Formula  Case  Method  Remark  e²qQ/h for ²⁵Mg [MHz]  Voronoi atomic spin population ρ [electrons]
periclase (MgO)  point defect V_Mg, charge 0, spin 1, about D4h symmetry, nucleus: Mg with 6 O at 2.01 to 2.23 Å, 2.23 Å from the atom with the most spin, mean of 2 alike  PBEsol on HSE06 geometries  HSE06, which gave the structure, may spread the hole too far  2.89  0.006